formula & symmetry & case & theory & remark & result \\
\hline
triclinic C24H20ClNO2Se2 & P-1 & - & rVV10 & - & modulus of rigidity (Hill average) 3.35 GPa; aggregate Young's modulus Y (VRH) 8.97 GPa; Poisson's ratio (Voigt–Reuss–Hill average) 0.340 \\
trigonal Ge1 La1 Nb1 O6 & P-31c & - & GGA-PBEsol & without LO-TO splitting & highest-frequency Γ mode without LO–TO splitting 723 cm⁻¹ \\
tetragonal Ge1 In1 Mg2 Sr1 & I4mm & - & PET-OMat-S (machine-learned potential) & - & modulus of rigidity (Hill average) 26.12 GPa; aggregate Young's modulus Y (VRH) 63.89 GPa; C11 67.78 GPa; C12 20.91 GPa; C13 23.76 GPa; C33 74.29 GPa \\
L21 ZrRu2Sn & - & - & GGA-PBEsol & - & electronic density of states near the Fermi level (within about 0.2 eV) 0.117 states/eV per atom; modulus of rigidity (Hill average) 110.0 GPa; aggregate Young's modulus Y (VRH) 281.5 GPa; C11 359.0 GPa; C12 140.4 GPa; C44 110.4 GPa \\
rhombohedral Mg1 S6 Sc2 Si1 & R-3 & - & HSE06 & - & formation enthalpy -1.43 eV per atom \\
Nb2Au & I4/mcm & - & HSE06 & doubtful: it includes the strain energy of another functional's geometry & formation enthalpy 0.12 eV per atom \\
orthorhombic Ge3 N2 Sc8 Sn1 & Amm2 & - & PET-OMat-S (machine-learned potential) & - & volume per atom 19.1 Å^3/atom \\
orthorhombic Mg3 Ti5 & Cmmm & - & r²SCAN & - & crystal density 3.509 g cm⁻³; average nearest-neighbour interatomic distance 2.830 Å; a-axis length 8.027 Å; unit cell dimension b 9.003 Å; lattice constant c 4.090 Å; mean Mg-site bond distance (CN = 12) 2.994 Å \\
hexagonal Au9 In1 Sn2 & P-6m2 & - & GGA-PBEsol & - & volume per atom 20.5 Å^3/atom \\
trigonal As4 B3 Ga3 Sb2 & P3m1 & - & GAM & - & volume per atom 20.7 Å^3/atom \\
GaBP2 & Aem2 & - & r²SCAN & - & calculated min. direct gap 0.971 eV \\
monoclinic Ge2 Hg2 P1 Sb3 & C2 & - & r²SCAN & - & electronic density of states near the Fermi level (within about 0.2 eV) 0.022 states/eV per atom \\
monoclinic N3 Nb1 Sr2 & C2/c & +2% equibiaxial strain in (001) & M08-HX & doubtful: the step to a band edge, which was taken from another method's bands, may not hold here & calculated band gap E_g 5.74 eV \\
trigonal Hf1 Sn1 Ta1 Te6 & P3m1 & [11-20] axis strained by +3%, remaining dimensions unchanged & MVS & - & electronic density of states near the Fermi level (within about 0.2 eV) 0.311 states/eV per atom \\
tetragonal Ag4 Sb4 Sr1 & I4/m & - & HSEsol & - & volume per atom 27.9 Å^3/atom \\
orthorhombic Cu1 Ga2 Hf1 & Cmcm & - & HSE06 & - & electronic density of states near the Fermi level (within about 0.2 eV) 0.358 states/eV per atom \\